Simulation summary

* CuAgCl6 in R-3: SevenNet-l3i5 (machine-learned potential) (remark: doubtful: it relaxed to a cell whose proportions differ from the given one's by over 8%) volume 25 Å³/atom